Simulation summary

a-Ga-Zn-O (cation ratio Ga:Zn = 1:1), O atom (bonded to 1 Ga and 2 Zn; 3.90 Å from the defect) at interstitial H (charge -1; as a hydroxyl; nearest metals Ga at 2.4 Å, Zn at 2.4 Å, Zn at 2.7 Å, Zn at 3.1 Å and Zn at 3.2 Å) by LAK on r²SCAN geometries (remark: such values missed their lab check; a learned potential made the glass; metals trap two of the electrons, and in HSE06 such forms are almost never as stable as charge +1; includes a lasting rearrangement of the glass) → nuclear quadrupole coupling constant C_Q of ¹⁷O 4.17 MHz